DFT results

## C substitutional for Si at the C11b WSi<sub>2</sub> (211) twin boundary, one solute per 0.85 nm² of boundary area
DFT (PBEsol) results
remark: not checked against measurements
lowest segregation energy, referenced to a substitutional site in bulk WSi<sub>2</sub> (negative values favour segregation): -1.88 eV